Ca2Au3Ge [Pmm2] was studied in r²SCAN (remark: metallic, and in good metals electrons carry most of the heat), where its bulk modulus divided by modulus of rigidity equals 2.49, its longitudinal sound velocity equals 3.32 km s⁻¹, its shear sound velocity equals 1.70 km s⁻¹, its mean sound velocity v_m equals 1.90 km s⁻¹, its θ_D equals 202 K and its minimum lattice thermal conductivity equals 0.48 W/(m K).
Within r²SCAN, UFeB4 [Pbam] (remark: metallic, and in good metals electrons carry most of the heat) is found to have a bulk modulus divided by modulus of rigidity of 1.16, a longitudinal sound velocity of 7.06 km s⁻¹, a shear sound velocity of 4.47 km s⁻¹, a mean sound velocity v_m of 4.91 km s⁻¹, a θ_D of 689 K and a minimum lattice thermal conductivity of 2.0 W/(m K).
Within r²SCAN, rhombohedral BaSr2(PO4)2 [R-3m] is found to have a bulk modulus divided by modulus of rigidity of 2.04, a longitudinal sound velocity of 5.59 km s⁻¹, a shear sound velocity of 3.04 km s⁻¹, a mean sound velocity v_m of 3.39 km s⁻¹, a θ_D of 426 K and a minimum lattice thermal conductivity of 1.2 W/(m K).
Within r²SCAN, monoclinic CaAsP [Pm] is found to have a bulk modulus divided by modulus of rigidity of 1.54, a longitudinal sound velocity of 5.27 km s⁻¹, a shear sound velocity of 3.11 km s⁻¹, a mean sound velocity v_m of 3.44 km s⁻¹, a θ_D of 367 K and a minimum lattice thermal conductivity of 0.82 W/(m K).
BaSnV2O8 [P-3] was studied in r²SCAN, where its bulk modulus divided by modulus of rigidity equals 1.02, its longitudinal sound velocity equals 3.96 km s⁻¹, its shear sound velocity equals 2.58 km s⁻¹, its mean sound velocity v_m equals 2.83 km s⁻¹, its θ_D equals 338 K and its minimum lattice thermal conductivity equals 0.82 W/(m K).
Within r²SCAN, tetragonal Ti4NbCo [P4/mmm] (remark: metallic, and in good metals electrons carry most of the heat) is found to have a bulk modulus divided by modulus of rigidity of 3.18, a longitudinal sound velocity of 5.66 km s⁻¹, a shear sound velocity of 2.67 km s⁻¹, a mean sound velocity v_m of 3.00 km s⁻¹, a θ_D of 354 K and a minimum lattice thermal conductivity of 0.96 W/(m K).
Within r²SCAN+rVV10, monoclinic C6H8AuCl5N4 [C2/c] is found to have a bulk modulus divided by modulus of rigidity of 3.44, a longitudinal sound velocity of 3.31 km s⁻¹, a shear sound velocity of 1.51 km s⁻¹, a mean sound velocity v_m of 1.71 km s⁻¹, a θ_D of 213 K and a minimum lattice thermal conductivity of 0.62 W/(m K).
Within r²SCAN, MgHf2O5 [Cmcm] is found to have a bulk modulus divided by modulus of rigidity of 2.33, a longitudinal sound velocity of 5.91 km s⁻¹, a shear sound velocity of 3.08 km s⁻¹, a mean sound velocity v_m of 3.45 km s⁻¹, a θ_D of 434 K and a minimum lattice thermal conductivity of 1.2 W/(m K).